Calculated properties

Calculations on K2PdPt2Te4 (Fmmm) with PET-OMAD-S (machine-learned potential) yield a maximum zone-centre vibrational frequency of the computational cell of 220.4 cm-1.